{"formula": "anatase (titanium(IV) oxide)", "case": "Cu at the Ti position (Cu_{Ti}), net spin moment: 4 μB for charge +1, 3 μB for charge 0", "xc": "HISS", "remark": "the same atoms are lower as another defect", "configuration-coordinate difference ΔQ between the q = +1 and q = 0 equilibrium geometries [amu^½ Å]": 2.58, "ΔR_max between charge states +1 and 0 [Å]": 0.22}
{"formula": "amorphous In-Zn oxide (In:Zn = 1:5)", "case": "Zn atom (bonded to 4 O; to 5 O without the defect; 2.17 Å from the defect) at an O vacancy (charge 0; the missing O was bonded to 1 In and 3 Zn; nearest metals In at 2.1 Å, Zn at 2.2 Å, Zn at 2.5 Å, Zn at 2.7 Å and Zn at 3.1 Å)", "xc": "HSE06 on r²SCAN geometries", "remark": "such values missed their lab check; a learned potential made the glass; it may ionize in a larger cell", "QCC C_Q for Zn-67 [MHz]": -18.7}
{"formula": "GdScO3 perovskite", "case": "(111) epitaxial film at a biaxial misfit strain of 0%, P21/c phase, pseudocubic axes chosen so that a ≤ b ≤ c", "xc": "r²SCAN+rVV10", "remark": "not checked against measurements; functionals give different space groups", "a-axis length [Å]": 3.916, "b [Å]": 3.986, "lattice constant c [Å]": 3.986, "cell volume divided by the number of formula units [Å³]": 62.20, "average bond angle at anions shared by neighboring octahedra [degrees]": 141.3, "maximum deviation of the cell angles from 90° [degrees]": 1.1}
{"formula": "vanadium(III) nitride", "sg": "P-6m2", "case": "In diffusing by the vacancy mechanism, on the V sublattice, in a pair with one V vacancy", "xc": "optB86b-vdW on r²SCAN geometries", "remark": "not checked against measurements; a structure wasn't relaxed in its final electronic state; activation energies built on it missed their lab check", "barrier to migration parallel to the (001) plane [eV]": 2.65, "upper bound on the 3D migration barrier [eV]": 2.91, "maximum saddle-point energy of the dopant-moving jumps, with the lowest dopant–vacancy pair as zero [eV]": 1.43}
{"formula": "anatase TiO2 (I41/amd) with F on 3.12% of the O sites (1.8×10²¹ cm⁻³)", "case": "periodic array of neutral dopants, at the undoped r2SCAN lattice, no spin-orbit coupling", "xc": "TASK on r²SCAN geometries", "remark": "not checked against measurements", "valence band edge shift due to doping (lowest split component) [eV]": -0.137, "Bloch spectral weight of the lowest level of the split VBM [%]": 22, "energy shift upon doping of the second-lowest component of the split valence band maximum [eV]": -0.067, "SW of the 2nd-lowest VBM sublevel [%]": 67}
{"formula": "Cl transport along the coincidence interface of Cu(111) with TaN(0001) of WC type, N-terminated", "case": "4:3 surface unit cells, twist angle 30°, in-plane strain in TaN of -0.6% and -0.6%", "xc": "r²SCAN", "remark": "this method missed its lab check; an idealized interface", "E_seg relative to the most stable bulk Cu site (negative = bound) [eV]": -0.40}
{"formula": "MgF2(110) surface", "case": "ligand transfer F* + SOCl2 → Cl* + SOFCl, which hands Cl to a top Mg atom (originally bonded to 5 F), 1.58 nm² surface cell", "xc": "HSE06-D3(BJ)//r²SCAN+rVV10", "remark": "r2SCAN+rVV10 missed its lab check on barriers; a lower path may exist", "Ea from the adsorbed state [eV]": 1.25, "energy of the TS referenced to the separated reactants [eV]": 0.15, "ETS − E_products(ads) [eV]": 0.14}
{"formula": "niobium subnitride", "sg": "P-31m", "case": "Pt diffusing by the vacancy mechanism, Nb-site species + V_Nb pair, chemical-potential range cut off by elemental precipitation or spontaneous vacancies, stability against other compounds not imposed", "xc": "optB86b-vdW on r²SCAN geometries", "remark": "the same calculation in r2SCAN missed its lab check; diffusion in real samples may be far faster", "diffusion activation energy at the equilibrium vacancy concentration under Nb-rich conditions [eV]": 5.83, "diffusion activation energy at the equilibrium vacancy concentration under N-rich conditions [eV]": 4.25}